Calculations on an oxygen interstitial defect in TiAs (P6₃/mmc) with LAK yield a ΔM_tot of the cell on adding one O atom of 0.00 μB. With r²SCAN, we obtain for Ba₂Nb₄O₇ (I4/mmm) a γ (most stable face and termination) of 0.61 J m-2 and an electron work function for the energetically most favorable surface orientation and termination of 1.06 eV. With r2SCAN+rVV10, we obtain for BaCa₄Te₅ (C2/m) a calculated density of 4.55 g cm⁻³, an energy relative to competing phases of 26 meV/atom and an E_coh of 4.30 eV/atom. With r²SCAN, we obtain for a dilute Cu impurity in Nb₂MoCN₂ (Amm2) an enthalpy of dissolution per Cu atom of 2.24 eV, an enthalpy of dissolution per Cu atom at saturation of 2.24 eV, a change in supercell volume due to one Cu atom of -0.4 Å3 and an enthalpy of solution at saturation relative to that from the pure element of 0.00 eV. Calculations on SiTeSe (P21/c) with r2SCAN+D4 yield a magnetization M of 0.00 μ_B/atom. Calculations on YAgTe₂ (P4̄2₁m) with r2SCAN+rVV10 yield a calculated lowest direct bandgap of 1.10 eV. Calculations on the (131) surface of BaCe2O4 (Cmcm) with r²SCAN yield a surface energy per unit area of 0.78 J m-2. With r²SCAN, we obtain for Na2WO4 (Cmcm) an energy relative to competing phases of 45 meV/atom. Calculations on KSb(PO₄)₂ (R3̄) with r²SCAN yield a compression modulus of 29 GPa. With r2SCAN+rVV10, we obtain for Nb2CSe2 (P3m1) a magnetization M of 0.00 μ_B/atom. Calculations on Sr₂CdAs₂ (Cmc2₁) with r2SCANh yield a calculated lowest direct bandgap of 1.39 eV and a calculated density of 5.02 g cm⁻³. With r²SCAN, we obtain for Al2SnS4 (I422) a r2SCAN electronic dielectric constant of 7.13.